- hexagonal close-packed Zr, (10-10) surface, thickness t = 16.5 Å: RPBE (remark: doubtful: it includes the strain energy of another functional's geometry) E_surf 1.51 J/m2; vs expt.: Zr (α (hcp), P63/mmc): mean surface energy = 1.9 J/m²
- orthorhombic Ti3TaSi4 [Pmmm, No. 47]: DFT-PBEsol lattice constant a 3.567 Å, lattice constant b 4.303 Å, length of lattice vector c 7.549 Å
- hexagonal Y2O3 [P-3m1, No. 164]: DFT-PBEsol lattice constant a 3.637 Å, length of lattice vector c 5.785 Å
- In2BrCl, nanosheet: HSE06@PBE (remark: doubtful) EA 2.32 eV
- LaTeF [P4/nmm], (100) surface, 8.5 Å film: hybrid DFT (HSE06) calculated band-gap energy 2.30 eV
- tetragonal ZnPd2Ti [P4/mmm, No. 123], (1 1 0) surface, thickness t = 9.1 Å: DFT-PBE (remark: doubtful: it includes the strain energy of another functional's geometry) E_surf 1.33 J/m2
- trigonal NiCo2Si6 [P-3m1, No. 164], (11-20) surface, thickness t = 5.7 Å: DFT-PBE average nearest-neighbor distance 2.309 Å, slab thickness between the outermost nuclei 3.888 Å, minimum atomic pair distance r_min 2.290 Å
- In3As2Sb [P3m1], (11-20) surface, 4.4 Å film: DFT-PBEsol calculated E_g (direct) 1.546 eV
- rhombohedral Ru2N [R-3m, No. 166], (11-20) surface, thickness t = 4.1 Å: DFT-PBE E_surf 1.56 J/m2
- tetragonal AgLaOS [P4/nmm, No. 129], (1 0 0) surface, thickness t = 8.2 Å: PBE+D3(BJ) calculated band-gap energy 1.37 eV
- BiSbSe2Te, neutral Bi_Te center (next to 4 Bi and 2 Sb) in a sheet, periodic cell with 20 atoms: DFT (LDA) EA 5.54 eV
- RuCuAl4 [I422]: PET-OMAD-S (machine-learned potential) cell volume per atom 15.1 Å³/atom
- cubic Si4GeC3 [P-43m, No. 215], Ga_Si center, x_Ga = 12.5%: DFT-PBE DOS within ~0.4 eV of E_F 0.209 states/eV per atom
- alpha-Fe, (1 1 0) surface, thickness t = 8.0 Å: PET-OMat-S (machine-learned potential) E_surf 2.58 J/m2; vs expt.: Fe (Im-3m): mean surface energy = 1.95 J/m²
- hexagonal NiCo [P-6m2, No. 187], (11-20) surface, thickness t = 8.6 Å: DFT (LDA) magnetization M 1.19 μ_B/atom
- hexagonal ZnHgTe2 [P6_3mc, No. 186], neutral Zn_Hg center, 32-atom supercell, referenced to the pure elements: DFT-PBEsol defect formation enthalpy ΔH_f -0.54 eV